Computed values

isolated slab with 6 metal-atom layers built from bulk ferroelectric Pca21 Hf$_{0.5}$Zr$_{0.5}$O$_{2}$ in the (010) orientation, c-axis polarization, plane-by-plane Hf/Zr alternation, top and bottom each with 1 × (2 F in place of one O) per 27 Å² cell by one-shot HSE06 on r²SCAN+rVV10 orbitals and geometries (remark: not checked against measurements) -> E$_{surf}$ (mean of both faces, relative to the crystal and free HF and H2O at 0 K) 0.34 J/m2, energy measured from bulk monoclinic (P21/c) and reservoirs of free HF and H$_{2}$O at 0 K 161.5 meV per cation, E$_{rel}$ of the parent crystal (reference: bulk monoclinic P21/c) 66.1 meV per cation, reaction energy relative to the bare film per O replaced by 2 F, consuming HF and releasing H$_{2}$O (negative if favorable) -2.466 eV, ionisation energy change ΔIE from the bare film (bulk band-edge reference, two-face average) 1.19 eV
isolated slab with 8 metal-atom layers built from bulk ferroelectric Pca21 ZrO$_{2}$ in the (110) orientation, polar axis: c, surface substitution: one O by 2 Cl, substitutions per face: 1, cell area: 37 Å² by one-shot HSE06 on r²SCAN+rVV10 orbitals and geometries (remark: not checked against measurements) -> E$_{surf}$ (mean of both faces, relative to the crystal and free HCl and H2O at 0 K) 0.43 J/m2, energy measured from bulk monoclinic (P21/c) and reservoirs of free HCl and H$_{2}$O at 0 K 188.6 meV per cation, E$_{rel}$ of the parent crystal (reference: bulk monoclinic P21/c) 62.4 meV per cation, reaction energy relative to the bare film per O replaced by 2 Cl, consuming HCl and releasing H$_{2}$O (negative if favorable) -2.543 eV, ionisation energy change ΔIE from the bare film (bulk band-edge reference, two-face average) 2.67 eV
isolated slab with 6 metal-atom layers built from bulk ferroelectric Pca21 HfO$_{2}$ in the (011) orientation, polar c axis, 1 O²⁻ moved from the negative face to the positive face per 1×2 surface supercell of 74 Å² by r²SCAN on r²SCAN+rVV10 geometries (remark: not checked against measurements) -> E$_{surf}$ (mean of both faces) 1.73 J/m2, total energy relative to the bulk m-phase (P21/c) 729.3 meV per cation, E$_{rel}$ of the parent crystal (reference: bulk monoclinic P21/c) 61.7 meV per cation, total-energy difference from the pristine slab per charge pair introduced at the surfaces (negative = stabilizing) -2.166 eV, E$_{vac}$(P+ face) − E$_{vac}$(P− face) -0.66 eV